DFT results

With PBEsol, we obtain for cesium scandium telluride (CsScTe₂) in R3̄m, no. 166 a heat of formation of -1.25 eV/atom. Calculations on NbNiGe in I4/mmm with optB86b-vdW yield a calculated bandgap of 0.00 eV.